compound & symmetry & system & functional & remark & result \\
\hline
bare Si(100), with buckled dimers (p(2×2)) & - & Pt atom (bonded to 5 C, and to Si of the surface) of intact adsorbed Pt(MeCp)Me3, coverage 0.85 per nm² & r²SCAN+rVV10 & partly dissociated, with a bond stretched by over 18%; at best metastable, as a reacted form is lower & shortest bond length Pt-C 2.05 Å; longest bond length Pt-C 2.48 Å; bond length Pt-Si (to the surface) 2.27 Å; height above the adsorbate-free surface's top heavy atom 1.9 Å \\
decomposition of adsorbed SiBr$_{2}$I$_{2}$ to adsorbed SiBrI$_{2}$ and adsorbed Br on silicon-terminated HfSi(210) (indexed with b < c < a) & - & - & r²SCAN+rVV10//rev-vdW-DF2 & the same calculation in rev-vdW-DF2 missed its lab check; it probably has a faster way to split & energy of the transition state relative to the gas-phase reactant -2.84 eV \\
wurtzite CdS (P6₃mc) with an Br-for-S substitution of 6.25%, 1.2×10²¹ per cm³ & - & periodically repeated neutral impurity, at the pure host's r2SCAN+rVV10 lattice constants, SOC not included & LAK on r²SCAN geometries & the same calculation in HSE06 missed its lab check & optical effective mass along c (undoped host with as many electrons in rigid bands) 0.490 m_e; optical effective mass perpendicular to c (undoped host with as many electrons in rigid bands) 0.518 m_e \\
2H-MoS$_{2}$ & - & vacancy-Re pair (V$_{\mathrm{Mo}}$–Re$_{\mathrm{Mo}}$), 2H polytype, at the measured lattice, charge -1, atom: S with 1 S at 2.04 Å, 1 Re at 2.39 Å and 1 Mo at 2.41 Å, 1.7 Å from the defect & PBEsol ΔSCF on r²SCAN geometries & such values missed their lab check, which had only other elements & core-level S 2p binding-energy shift (relative to the perfect crystal) 0.96 eV \\
surface-hydroxylated m-ZrO$_{2}$(-111) (4.5 OH_br/nm²) & - & surface Zr atom (bonded to 6 O, and to O of the adsorbate; 1.2 Å below the adsorbate-free surface's top heavy atom) beside intact adsorbed Hf(MeCp)2Me(OMe), surface coverage 0.75 nm⁻² & PBEsol ΔSCF on r²SCAN+rVV10 geometries & its lab check passed, but had no case like this; its calibration, in a metal, may not carry over; less sure for a transition metal in a compound & core-level Zr 3d5/2 binding energy (from the vacuum level of the adsorbate-free surface, calibrated to one measured line) 186.10 eV \\
non-crystalline Hf$_{2}$Si$_{2}$O$_{5}$N$_{2}$ & - & reaction Si-O + NH3 → Si-NH2 + H-O of one molecule with one Si-O bond, for a typical Si–O bond of 1.65 Å, with 2 O and 2 N neighbors on the attacked Si and 1 Si and 2 Hf on the leaving O, whose other bonds make angles of 85° and 133° with this bond & r²SCAN+rVV10 & this method missed its lab check on reaction energies; a learned potential made the glass; other bonds change too; the search is unsure in glasses with a metal; includes a lasting rearrangement of the glass & free energy of reaction (each gas at 1 bar, 25 °C) 1.91 eV; free energy of reaction (each gas at 1 bar, 400 °C) 2.58 eV; free energy of reaction (each gas at 1 bar, 900 °C) 3.42 eV \\
threefold-coordinated Si atom with one dangling bond and three Si neighbours, near the interface between Al$_{2}$O$_{3}$ and Si(001) & - & 0.5 Å into the Si from interface 2, the lower (001) face of Si against Al2O3, total charge 0, reaction: Si-H → H in one of that atom's back bonds & r2SCAN & one path at one site in one model; only H's modes are counted; the same calculation in HSE06 missed its lab check & zero-point correction to the forward barrier (with hydrogen) -0.045 eV; zero-point correction to the forward barrier (with deuterium) -0.032 eV; zero-point correction to the reverse barrier (with hydrogen) -0.026 eV; zero-point correction to the reverse barrier (with deuterium) -0.019 eV; zero-point correction to the reaction energy (with hydrogen) -0.019 eV; zero-point correction to the reaction energy (with deuterium) -0.013 eV \\
(0001) surface of β-Si$_{3}$N$_{4}$ with 6.0 F/nm² and 6.0 NH/nm² & - & C atom (bonded to 3 H and Al; one of 2 alike) of intact adsorbed AlMe2(OiPr), surface coverage 0.67 nm⁻² & HSE06 ΔSCF on r²SCAN+rVV10 geometries & its lab check passed, but had no case like this; at best metastable, as a reacted form is lower & core-level C 1s binding energy (from the vacuum level of the adsorbate-free surface, calibrated to one measured line) 288.42 eV \\
a-In–Ga–Zn–O with cation ratio In:Ga:Zn = 1:3:6 & - & Ga atom (neighbours O at 1.83, 1.87, 1.88 and 1.93 Å; nearest metal Ga at 2.93 Å; 4.08 Å from the defect) at an O vacancy holding one H (charge 0; as H on metal; the missing O was bonded to 1 Ga and 3 Zn; nearest metals Zn at 1.8 Å, Zn at 2.0 Å, Ga at 2.2 Å, Zn at 2.5 Å and Zn at 3.2 Å) & LAK on r²SCAN geometries & a learned potential made the glass; this form is never the stable one in HSE06 & net s spin on the atom (in its PAW sphere) 0.007 electrons; net p spin on the atom (in its PAW sphere) 0.006 electrons; net d spin on the atom (in its PAW sphere) 0.005 electrons \\
reaction Ir(hfac)(CO)2(g) → Ir(s) + 15/4 C(s) + 5/4 CF4(g) + 2 CO2(g) + HF(g) & - & hfac: hexafluoroacetylacetonate & rev-vdW-DF2 & this method missed its lab check, putting depositions too far uphill & electronic reaction energy -3.37 eV; reaction free energy with each gas at 1 bar (200 °C) -5.46 eV; reaction free energy with each gas at 1 bar (300 °C) -5.87 eV; reaction free energy with each gas at 1 bar (400 °C) -6.27 eV \\
the aqueous cleavage of the Cd-Te bond of Cd(OH)(H2O)2-TeH (a cluster model of CdTe) by water & - & 3 further explicit waters, in pure water, hydrolysis & ωB97M-V/SMD//B3LYP-D4 & this method missed its lab check; the metal has fewer neighbors than in many solids, so may react far more easily than its film; the metal may hold too few waters; ωB97M-V's barriers on metals are below measured ones & Gibbs energy barrier at 25 °C (largest rise from the reactants or any minimum reached first) 58.3 kJ/mol; log10 of the Eyring rate per bond in s⁻¹ (25 °C, in pure water) 2.6 \\
gas-phase insertion Ni(tmeda)Cl2 + SiCl2 → Ni(SiCl3)(tmeda)Cl & - & tmeda: tetramethylethylenediamine & ωB97X-D3(BJ) & a ground state's spin is unsure & reaction entropy at 298 K and 1 bar -179.4 J/(mol K); zero-point contribution to the reaction enthalpy 5.8 kJ/mol \\
cubic SZn & - & Na-Ag pair (Na$_{\mathrm{Zn}}$–Ag$_{\mathrm{Zn}}$), lowest-energy configuration for each charge state & HSE06 & not checked against measurements & transition level above valence band (0/-1) 0.85 eV; pressure coefficient of the transition level's height above the valence band (0/-1) -22 meV/GPa; pressure coefficient of the transition level's depth below the conduction band (0/-1) 86 meV/GPa \\
Mo/Ti(0001) (single adatom, B step, triangular microfacet) & - & - & RPBE & the adatom is metastable, as it's lower once it enters or rearranges the surface & energy at the step's foot relative to the terrace -1.036 eV \\
a-In–Ga–Zn–O with cation ratio In:Ga:Zn = 1:3:2 & - & Ga atom (bonded to 5 O; 3.73 Å from the defect) at an O vacancy holding one H (charge +1; as H on metal; the missing O was bonded to 2 Ga and 2 Zn; nearest metals Zn at 1.7 Å, Ga at 1.9 Å, Ga at 2.3 Å, Zn at 2.4 Å and Ga at 3.4 Å) & r2SCAN & not checked against measurements; a learned potential made the glass; without the cell's charged background, about 0.2 eV higher per unit of positive charge; with the core hole its sign may differ & initial-state Ga 1s binding-energy shift (relative to its element's mean in the defect-free film) 0.26 eV; initial-state Ga 1s binding-energy shift (relative to the same atom without the defect) 0.25 eV \\
OH-terminated SiO$_{2}$(101) (α-cristobalite, single silanols, 4.9 OH nm⁻²) & - & etch step (*O)SiF(CH3)2 + HF(g) + NH3(g) → *OH + NH3(g) + SiF2(CH3)2(g) (HF breaking the last Si-O back bond, with NH3 as the proton's relay), in-plane cell area of 1.63 nm² & r²SCAN+rVV10 & this method missed its lab check on barriers; a barrierless path may exist; a higher saddle may lie on the way; a proton is already shared or passed in the adsorbed state & activation barrier (from the adsorbed state) 0.97 eV; overall barrier (largest rise from any state to a later one, desorption included) 1.80 eV \\
transition state in the aqueous cleavage of the Ge-Si bond of Ge(SiH3)3-SiH3 (a cluster model of SiGe) by water (helped by H3PO4) & - & 3 further explicit waters, etchant at 1 mol/L, direct path with no adduct; at this point: Ge-O forms, Ge-Si breaks and H transfer & ωB97M-V/SMD//B3LYP-D4 & - & Ge-Si Wiberg bond order (bond to the leaving group) 0.47; intrinsic atomic orbital charge on the central Ge -0.10 e; intrinsic atomic orbital charge on the leaving Si 0.57 e; Ge-O Wiberg bond order (forming bond) 0.04 \\
bare tetragonal SrTiO3(001), SrO-ended & - & ordered monolayer of the sulfonic acid C12H26O3S (R-SO3H → RSO3* + H*, R = dodecyl, H* on a surface anion), 2.2 molecules per nm², 2 per cell & optB88-vdW on rev-vdW-DF2 geometries & this kind of calculation missed its lab check; such changes were mostly too negative & change in work function on coating (the step in the vacuum level, with no band bending) 0.90 eV \\
clean MgO(100) surface & - & ordered monolayer of the amine C18H39N (R-NH2 → RNH2*, R = octadecyl), packing density 3.25 molecules/nm², 2 per supercell & rev-vdW-DF2 & - & number of gauche bonds in the tails 0 per cell; mean number of bonds to the surface 1 per molecule; mean bond length from the molecule's N to the surface's Mg 2.25 Å \\
reaction Co(tmeda)Cl2* → Co(CH3N(CH2)CH2CH2N(CH3)CH3)Cl2* + H* on Si-terminated CoSi2(111) precovered with 5.4 CH3 per nm² & - & 1.49 nm² cell, tmeda: tetramethylethylenediamine & optB88-vdW//rev-vdW-DF2 & the same calculation in rev-vdW-DF2 missed its lab check on clean surfaces' barriers; the surface itself rearranges; any barrier to entering the layer is left out & energy of the transition state relative to the gas-phase reactant -0.90 eV \\
monoclinic HfO$_{2}$ & - & Cu-Ba pair (Cu$_{\mathrm{i}}$–Ba$_{\mathrm{Hf}}$), charge +1, spin 1, about C1 symmetry, nucleus: Hf with 7 O at 2.03 to 2.37 Å, 3.35 Å from the atom with the most spin & r²SCAN on HSE06 geometries & - & net spin on the atom (in its Voronoi cell) -0.011 electrons \\
AlGaSb$_{2}$ & P-4m2 & P in an interstitial position (P$_{\mathrm{i}}$), ordered structure, atoms exchanged with the bulk elements & rev-vdW-DF2 with HSE06 band edges & a lower state may be missing; not checked against measurements & formation energy with Fermi level in mid gap 2.10 eV; most stable charge with Fermi level in mid gap -1 e \\
first intermediate in the aqueous cleavage of the Si-O bond of Si(OH)3-OB(OH)2 (a cluster model of borosilicate glass) by H3PO4 with H3O⁺ & - & 3 further explicit waters, etchant at 1 mol/L, its parts already together, associative path; at this point: adduct & B3LYP-D4/C-PCM & - & Si-O distance (bond to the leaving group) 1.732 Å \\
a-In–Ga–Zn–O with cation ratio In:Ga:Zn = 10:1:1 & - & O atom (bonded to 3 In; 3.93 Å from the defect) at interstitial H (charge +1; as a hydroxyl; nearest metals In at 2.5 Å, In at 2.6 Å, In at 2.6 Å, In at 2.7 Å and In at 3.2 Å) & HSE06 on r²SCAN geometries & such values missed their lab check; a learned potential made the glass & quadrupole coupling C_Q of ¹⁷O 5.08 MHz \\